1. hexagonal Cs₆PdPt₂ (P6̄2m, hexagonal): DFT (PBE) computed band gap E_g 1.16 eV
2. CdUO4 (R-3m): DFT (r2SCAN) density ρ 9.12 g/cm^3, energy relative to competing phases 17 meV per atom, cohesive energy 5.62 eV/atom
3. tetragonal Cs₂SnBr₂Cl₂ (I4/mmm, tetragonal): hybrid DFT (HSE06) computed band gap E_g 2.03 eV
4. monoclinic BeMn₂Si₂O₇ (P2₁, monoclinic): r²SCAN+U+rVV10 density ρ 3.76 g/cm^3